hybrid DFT (HSE06) run on Cs₃La₃S₃Te₂Se in #8 finished: heat of formation = -1.92 eV per atom
optB88-vdW run on HfCr₂N in #129 (remark: doubtful: it includes the strain energy of another functional's geometry) finished: heat of formation = -0.88 eV per atom
DFT-PBEsol run on Sc4Ti4SiGe3 in I4mm finished: heat of formation = -0.77 eV per atom
hybrid DFT (HSE06) run on Ru3InSi2 in P4/mmm (remark: doubtful: it includes the strain energy of another functional's geometry) finished: heat of formation = -0.62 eV per atom
hybrid DFT (HSE06) run on NaLaLiInCl6 in R3 finished: heat of formation = -1.95 eV per atom
hybrid DFT (HSE06) run on Cu₂HgGeS₂Te₂ in #42 finished: heat of formation = -0.27 eV per atom
rMS-RPBEl run on C11b Ti₂Pd finished: heat of formation = -0.49 eV per atom
rVV10 run on Si₃GeCl₈ in #6 finished: heat of formation = -1.05 eV per atom
DFT (r2SCAN) run on LuZn₂In in #225 finished: heat of formation = -0.25 eV per atom
PET-OMAD-S (machine-learned potential) run on RbCdP in #194 finished: heat of formation = -0.33 eV per atom
r²SCAN+SOC run on W3VC4 in Amm2 finished: heat of formation = -0.20 eV per atom
r²SCAN+D3(BJ) run on NaAlSbH in #186 finished: heat of formation = -0.37 eV per atom
optB88-vdW run on LaSc3InN5 in Imm2 (remark: doubtful: it includes the strain energy of another functional's geometry) finished: heat of formation = -1.52 eV per atom
r²SCAN+D3(BJ)-ATM run on Zn4SnSiO8 in I-4 finished: heat of formation = -1.90 eV per atom
DFT-PBEsol run on TaTiZn₄ in #47 finished: heat of formation = -0.10 eV per atom
WC run on Ca₃NAs in #194 (remark: doubtful: it includes the strain energy of another functional's geometry) finished: heat of formation = -1.09 eV per atom
DFT (LDA) run on MgTlP in #129 (remark: doubtful: it relaxed to a cell whose proportions differ from the given one's by over 8%) finished: heat of formation = -0.28 eV per atom
hybrid DFT (HSE06) run on K₂AlF₆ in #164 finished: heat of formation = -2.81 eV per atom
PET-OMAD-S+D3(BJ) (machine-learned potential) run on GaAsS₄ in #82 (remark: doubtful: it relaxed to a cell whose proportions differ from the given one's by over 8%) finished: heat of formation = -0.35 eV per atom
r²SCAN+rVV10 run on NiPt₃ in #47 (remark: doubtful: it includes the strain energy of another functional's geometry) finished: heat of formation = -0.05 eV per atom
PET-MAD-S 1.6+D3(BJ) (machine-learned potential) run on Ca2In2Se5 in P-3m1 finished: heat of formation = -1.41 eV per atom
DFT (LDA) run on Au₂InAl₃ in #115 finished: heat of formation = -0.36 eV per atom
TM run on RuSi₂ in #140 finished: heat of formation = -0.42 eV per atom [measured: RuSi2 (phase not stated): formation enthalpy = -16 kcal/mol (298 K)]
DFT (r2SCAN) run on P₂Se₅ in #43 finished: heat of formation = -0.03 eV per atom